Computed values

## clean germanium (001) 2×1 surface under an equibiaxial in-plane strain of −3.0%, neutral S atom on Ge's site, 1.20 nm² cell
rev-vdW-DF2//r2SCAN+rVV10 results
remark: r2SCAN+rVV10 missed its lab check; includes a rearrangement of the surface; the dopant has lost some of that site's bonds
segregation energy from the ninth atomic layer to the third atomic layer (between the dimer rows) (negative if favourable): -0.58 eV
segregation energy from the ninth atomic layer to the fourth atomic layer (under a dimer row) (negative if favourable): -0.98 eV

## clean germanium (001) 2×1 surface under an equibiaxial in-plane strain of −3.0%, neutral Te atom on Ge's site, 1.20 nm² cell
r2SCAN+rVV10 results
remark: this method missed its lab check; its electronic state is in doubt; may include the trapping of the dopant's carrier
segregation energy from the ninth atomic layer to the third atomic layer (between the dimer rows) (negative if favourable): -1.13 eV